Computed values

- tetragonal Ti₃Cu₄In (P4/mmm, No. 123): r²SCAN number of electrons in occupied 5p states per In atom 3.0, In 5p-band center vs. EF (occupied states) -3.45 eV
- orthorhombic La₂PdZrS₅ (Cmc2₁, No. 36): r²SCAN number of electrons in occupied 5d states per La atom 1.8, number of electrons in occupied 4f states per La atom 0.2, La 4f-band center vs. EF (occupied states) -2.71 eV, number of electrons in occupied 4d states per Pd atom 9.1, Pd 4d-band center vs. EF (occupied states) -3.03 eV, number of electrons in occupied 4d states per Zr atom 2.8
- orthorhombic BaTl₃ (Cmcm, No. 63): r²SCAN number of electrons in occupied 5p states per Ba atom 5.9, Ba 5p-band center vs. EF (occupied states) -14.29 eV, number of electrons in occupied 6s states per Tl atom 1.5, Tl 6s-band center vs. EF (occupied states) -6.10 eV, number of electrons in occupied 6p states per Tl atom 2.0, Tl 6p-band center vs. EF (occupied states) -2.41 eV
- hexagonal Cs₄Rb₂SbAs (P6̄m2, No. 187): r²SCAN+rVV10 number of electrons in occupied 5p states per Sb atom 4.8, occupied Sb 5p band center relative to the valence band maximum -0.48 eV, number of electrons in occupied 4s states per As atom 1.8, occupied As 4s band center relative to the valence band maximum -8.37 eV, number of electrons in occupied 4p states per As atom 4.7, occupied As 4p band center relative to the valence band maximum -0.34 eV
- AuIrTe4 (P2/m): r²SCAN+rVV10 number of electrons in occupied 5d states per Au atom 9.5, Au 5d-band center vs. EF (occupied states) -5.26 eV, number of electrons in occupied 5d states per Ir atom 8.0, Ir 5d-band center vs. EF (occupied states) -3.30 eV, number of electrons in occupied 5s states per Te atom 1.9, Te 5s-band center vs. EF (occupied states) -11.97 eV
- orthorhombic Te (Pnnm, No. 58): r²SCAN+rVV10 number of electrons in occupied 5s states per Te atom 1.9, Te 5s-band center vs. EF (occupied states) -11.38 eV, number of electrons in occupied 5p states per Te atom 4.0, Te 5p-band center vs. EF (occupied states) -3.07 eV
- triclinic C₁₂H₁₁N₃OS (P1̄, No. 2): r²SCAN+rVV10 number of electrons in occupied 2p states per C atom 2.7, occupied C 2p band center relative to the valence band maximum -5.18 eV, number of electrons in occupied 1s states per H atom 0.7, occupied H 1s band center relative to the valence band maximum -6.18 eV, number of electrons in occupied 2p states per O atom 4.6, occupied O 2p band center relative to the valence band maximum -3.74 eV
- tetragonal La₄Zn₃Si (P4/mmm, No. 123): r²SCAN number of electrons in occupied 5d states per La atom 2.5, La 5d-band center vs. EF (occupied states) -1.73 eV, number of electrons in occupied 4f states per La atom 0.2, La 4f-band center vs. EF (occupied states) -1.02 eV, number of electrons in occupied 3d states per Zn atom 9.9, Zn 3d-band center vs. EF (occupied states) -7.19 eV